Computed values

compound & case & theory & remark & change in transition-state energy from the clean surface, with both energies relative to the gas [eV] \\
\hline
Ir(hfac)(CO)$_{2}$* → Ir(hfac)(CO)* + CO* on Ir(211) + 7.7 O/nm² & 1.82 nm² cell, hfac: hexafluoroacetylacetonate & r2SCAN+rVV10//rev-vdW-DF2 & the same calculation in rev-vdW-DF2 missed its lab check on clean surfaces' barriers; the barrier may be far too high, as the path may not begin at the reactant's lowest pose; it binds differently on the clean surface & 3.66 \\
the reaction AlH3(N(CH3)3)* → AlH3* + N(CH3)3* on Rh(111) precovered with 9.9 F per nm² & 1.01 nm² cell & RPBE//rev-vdW-DF2 & the clean surface was searched harder than the layer & 1.53 \\
the reaction CH3CH(CH3)OH* → CH3CH(CH3)O* + H* on Mo(110) precovered with 2.3 (EtCp) per nm² & 1.75 nm² cell & RPBE//rev-vdW-DF2 & the clean surface's cell may differ in width & 0.80 \\
transfer of one hydrogen atom from CH$_{3}$CH$_{2}$OH* to the surface, leaving CH$_{3}$CHOH*, on Ru(0001) initially covered with 1.9 Cp rings/nm² & 1.59 nm² cell & RPBE//rev-vdW-DF2 & the clean surface's cell may differ in width & 0.42 \\